r²SCAN predicts that Zr replacing Ga next to C replacing O in monoclinic Ga2O3 (remark: C_O–Zr_Ga(+5) has rearranged away from the named sites; C_O–Zr_Ga(+5) may not be converged) has a binding energy of the complex for C_O⁴⁺ + Zr_Ga⁺ ⇌ (C_O-Zr_Ga)⁵⁺ (positive if bound) of -1.60 eV.
r²SCAN with HSE06 band edges gives a Ga-on-Al antisite in ordered Ga0.75Al0.25P in I-42m, tetragonal (in the growth that favours it most) a defect formation energy at mid-gap of -0.01 eV.
r²SCAN predicts that the (101) surface of strontium cobalt nitride (Sr2CoN2) in I4/mmm, tetragonal (outermost layer Sr, subsurface N) has a theoretical electronic band gap of the surface of 0.54 eV.
HSE06 predicts that Te replacing As next to O replacing As in zinc-blende GaAs (remark: shallow levels aren't counted) has a highest stable charge state of 2 e.
r²SCAN+rVV10 with HSE06 band edges gives N replacing Se in ordered Sb2Se0.75S2.25 in P-1, triclinic (site 2i at 0.27 0.3 0.29, in the growth that favours it most) (remark: further charges may be stable) a formation energy at the VBM for charge state +1 of 2.77 eV and a formation energy at the VBM for charge state -1 of 3.07 eV.
r²SCAN gives the (110) surface of alpha-SrSiO3 in C2/c (ending in half a plane of Sr over O) a vertical relaxation of surface strontium (negative towards the centre of the slab) of -0.19 Å.
r²SCAN predicts that a small hole polaron in silver magnesium indium sulfide (AgMg2InS4) in I-42m, tetragonal has a self-trapping energy of 0.08 eV, a level energy relative to the VBM (E − E_VBM) of 0.36 eV and a structural distortion energy ΔE_dist of 0.28 eV.
HSE06 gives La on Hf's site next to a vacancy of O in HfO2 in Pca21 a net magnetic moment of the defect with charge +2 of 1 μB, a net magnetic moment of the defect with charge +1 of 0 μB, a net magnetic moment of the defect with charge 0 of 1 μB, a net magnetic moment of the defect with charge -1 of 0 μB and a net magnetic moment of the defect with charge -3 of 0 μB.
r²SCAN+rVV10 with HSE06 band edges gives a native Zn interstitial in ordered Hg0.25Zn0.75Te in Pmn21, orthorhombic (remark: further charges may be stable) a ZPL energy for electron capture by the +1 charge state of 0.86 eV, a dFC (electron capture, initial charge state +1) of 0.14 eV, a mean energy of the phonons coupled to electron capture by a center of charge +1 of 15 meV, a lower bound on the Huang–Rhys factor S for electron capture in charge state +1 of 9.4, a configuration-coordinate crossing-point barrier for electron capture by the +1 charge state of 0.88 eV and a PL peak position for radiative electron capture by the +1 charge state of 0.71 eV.
r²SCAN gives the (110) surface of Fe5Pt intermetallic in Cmmm, orthorhombic (outermost layer a half layer of Fe, subsurface Fe and Fe) a WF of 4.0 eV.
r²SCAN predicts that zinc dissolved at low concentration in zirconium ruthenium oxide (Zr3RuO) in Cmcm, orthorhombic (remark: it replaces Ru) has an enthalpy of solution at saturation of -0.07 eV and a solute misfit volume of 0.4 Å³ per solute atom.
r²SCAN+rVV10 gives InGeS3 in C2/m, monoclinic a layer thickness d (between outermost atomic centres) of 8.62 Å, a bulk interlayer spacing of 10.10 Å and a d_min (interlayer, atom to atom) of 3.50 Å.
r²SCAN with HSE06 band edges gives a Li vacancy in wurtz-kesterite Li2ZnSnSe4 (site 2a at 0.25 0.34 0.76, in the growth that favours it most) (remark: further charges may be stable) a defect formation energy at mid-gap of 0.54 eV.
HSE06 predicts that the (10-1) surface of C4H6CdClN3O3S in P-1 (ending in O (out of OH) over H (out of HS), S (out of HS), CO2H, H (out of OH) and C, from the bulk band edges) has an electron affinity of 2.3 eV.
HSE06 gives the (110) surface of MgCdSn2As4 in I-4 (ending in MgSnAs2 over CdSnAs2, from the bulk band edges) an ionization energy of 5.3 eV.
r²SCAN with HSE06 band edges gives a native Y interstitial in YBS3O12 in C2/c, monoclinic (in the growth that favours it most) a formation energy at the VBM for charge state +3 of -3.27 eV, a formation energy at the VBM for charge state +2 of 0.27 eV, a formation energy at the VBM for charge state +1 of 2.25 eV, a formation energy at the VBM for charge state -2 of 13.66 eV and a formation energy at the VBM for charge state -3 of 20.58 eV.
r²SCAN predicts that RhPS(001) surface in Pca21, orthorhombic (outermost layer P, subsurface Rh and, on the other side, outermost layer S, subsurface Rh) has an average surface energy of 1.44 J m⁻² and an average of the principal surface stresses (mean of both faces, tension positive) of 0.3 N/m.
r²SCAN gives pyrite-type RhSe2(111) surface (outermost layer 3 Se, subsurface Se) a direction-averaged surface stress (tensile positive) of 1.7 N/m.
r²SCAN+rVV10 predicts that AgBSe2 in P21, monoclinic has a layer thickness d (between outermost atomic centres) of 3.55 Å, a bulk interlayer spacing of 5.51 Å and a d_min (interlayer, atom to atom) of 3.60 Å.
r²SCAN+rVV10 with HSE06 band edges predicts that a Nb vacancy in GeNb2Te4 in P21/c, monoclinic (site 4e at 0.14 0.71 0.75) (remark: further charges may be stable) has an E(-/0) - E_VBM of 0.03 eV and an E_CBM - E(-/0) of 0.21 eV.
r²SCAN with HSE06 band edges predicts that F replacing O in Ca2Mg(PO4)2·2H2O in P-1, triclinic (site 2i at 0.07 0.95 0.28, in the growth that favours it most) has a formation energy at the VBM for charge state +1 of -1.96 eV and a formation energy at the VBM for charge state -1 of 6.82 eV.
r²SCAN with HSE06 band edges predicts that Li replacing Be in chalcopyrite BeSiAs2 in I-42d, tetragonal (in the growth that favours it most) has a formation energy at the VBM for charge state 0 of 1.39 eV and a formation energy at the VBM for charge state -1 of 1.45 eV.
r²SCAN+rVV10 predicts that BaSrPtAl intermetallic in R3m, rhombohedral has a Pt–Al nearest-neighbor distance of 2.52 Å, a Sr–Al nearest-neighbor distance of 3.30 Å and a Ba–Pt nearest-neighbor distance of 3.43 Å.
r²SCAN with HSE06 band edges gives a Hf-on-Cu antisite in Cu2HfTe2S in C2/m, monoclinic (site 4i at 0.05 0 0.14, in the growth that favours it most) (remark: further charges may be stable) a defect formation energy at mid-gap of 2.69 eV.